| crystal | system | functional | remark | result |
|---|---|---|---|---|
| amorphous SiO2 film surface with an areal OH density of 4.1/nm² | reaction [C6H5O3P]H* + MoO2Cl2 → [C6H5O3P]MoO2Cl* + HCl at a full inhibitor layer of phenylphosphonic acid (bound by PhPO3H2 + OH* → PC6H6O3* + H2O; 3.4 per nm²), less one molecule per cell,, 10 Pa gas pressure, 1.45 nm² cell | transition-state theory on HSE06-D3(BJ)//r2SCAN+rVV10 | not checked against measurements; one patch of a glass that a learned potential made; the slab has a lower form; with estimated vibrations | kB T² d ln k/dT for the reaction from the adsorbed state at 400 °C 1.14 eV; log10 of the rate constant from the adsorbed state in s⁻¹ at 400 °C 4.7; log10 of the reaction probability per impingement at T = 400 °C -2.0 |
| clean W(110) surface | reaction ZrCp(NMe2)3 → C11H22N3Zr* + H* (by C-H scission; ZrCp(NMe2)3 = (cyclopentadienyl)tris(dimethylamido)zirconium) at a full inhibitor layer of butanethiol (bound by BuSH → C4H9S* + ½ H2; 6.1 per nm²), 10 Pa gas pressure, 1.48 nm² cell | transition-state theory on optB88-vdW//r2SCAN+rVV10 | not checked against measurements; from a constrained structure, not a true saddle; with estimated vibrations | kB T² d ln k/dT for the reaction from the adsorbed state at 250 °C 6.88 eV; log10 of the rate constant from the adsorbed state in s⁻¹ at 250 °C -58.3; log10 of the reaction probability per impingement at T = 250 °C -71.8 |